Computed values

## cubic CuGaCr<sub>4</sub>S<sub>8</sub> (space group F-43m, #216)
r2SCAN meta-GGA results
magnetization M: 0.00 μB/atom

## Ba2Cd6In (space group P-3m1)
r2SCAN+rVV10 results
magnetization M: 0.00 μB/atom